With revPBE+D3(BJ), we obtain for AlBAs2 (space group Amm2, No. 38) a calculated E_gap of 0.00 eV. Calculations on Nb2O5 (space group Cmmm, No. 65) (uniaxial strain ∥ [100]: +2.4%) with revPBE yield a calculated Eg (direct) of 1.971 eV. As measured, unstrained Nb2O5 (orthorhombic, Pbam) has a band gap of 3.5 eV. With MS2, we obtain for In2Ga2PAs2Sb (space group Pmm2, No. 25) (uniaxial ε_[001] = +1.6%, ε⊥ = 0) (remark: doubtful: the gap is so narrow that the bands may be crossed or inverted) a calculated Eg (direct) of 0.041 eV. With DFT-PBEsol, we obtain for Mo2Co (space group Fm-3m, No. 225) (P = 8 GPa) a density of electronic states g(E) within roughly 0.2 eV on either side of the Fermi level of 1.226 states/eV per atom. With MACE-MPA-0 (machine-learned potential), we obtain for CdCuO2 (space group R3m, No. 160) (uniaxial strain ∥ [0001]: +1%) a volume of 14.3 Å3/atom. Calculations on a nanosheet of MoWSe4 with optB86b-vdW yield a VBM depth below vacuum of 5.38 eV. With optB88-vdW, we obtain for β-H2CoO2 (remark: doubtful: the average over energy may be far from the value at the Fermi level itself, and can even change the other way) a density of electronic states g(E) within roughly 0.2 eV on either side of the Fermi level of 0.976 states/eV per atom. With PET-MAD-S 1.6 (machine-learned potential), we obtain for α-Li3N (biaxially strained by +3% in the (10-10) plane) an energy relative to the unstrained structure of 7.898 meV per atom and an average in-plane normal stress (+ tensile, − compressive) of 3.682 GPa. With DFT-PBEsol, we obtain for Co2ZrSi2 (space group I4/mmm, No. 139) (uniaxial strain ∥ [110]: -0.75%) a density of electronic states g(E) within roughly 0.2 eV on either side of the Fermi level of 0.501 states/eV per atom, an energy relative to the unstrained structure of 0.715 meV per atom and a uniaxial stress (+ tensile, − compressive) of -2.498 GPa. Calculations on Sr3Ca3Au2Hg2 (space group Amm2, No. 38) (biaxially strained by +2% in the (001) plane) with PET-OMAD-S (machine-learned potential) yield a volume of 30.9 Å3/atom. With DFT-PBE, we obtain for GaAl2NP2 (space group Imm2, No. 44) a crystal density of 3.221 g cm⁻³, an average nearest-neighbor distance ⟨dNN⟩ of 2.086 Å, a cell length a of 3.670 Å, a cell length b of 11.00 Å, a length of lattice vector c of 5.098 Å and a mean P-site bond distance (CN = 4) of 2.359 Å. With GW (G₀W₀@PBE), we obtain for Al2PAs (space group P3m1, No. 156) (uniaxial strain ∥ [0001]: -0.8%) a calculated Eg (direct) of 2.725 eV.